At the DD-PBE0 on HSE06 geometries level, the silicon-arsenic pair (Si<sub>C</sub>–As<sub>Si</sub>) in 4H-silicon carbide (4H polytype, charge 0, spin 1/2, on the hexagonal site of C and the quasi-cubic site of Si, about Cs symmetry, nucleus: Si with 4 C at 1.86 to 1.89 Å, 2.81 Å from the atom with the most spin, mean of 2 alike) (remark: this charge is never the stable one; the isotropic part lacks core polarization) shows an isotropic ²⁹Si hyperfine coupling a of -15.5 MHz and an axial ²⁹Si hyperfine coupling b (A∥ = a + 2b) of -0.67 MHz.
According to hybrid DFT (HSE06), S on Si's site next to Se on Si's site in diamond cubic Si (Fd-3m) (charge +1, spin 1/2, about C3v symmetry, nucleus: Si with 4 Si at 2.35 to 2.37 Å, 3.79 Å from the atom with the most spin, mean of 6 alike) (remark: probably depends on the cell's size; sensitive to the k-mesh; the isotropic part lacks core polarization) has an isotropic ²⁹Si hyperfine coupling a of -13.4 MHz and an axial ²⁹Si hyperfine coupling b (A∥ = a + 2b) of -0.56 MHz.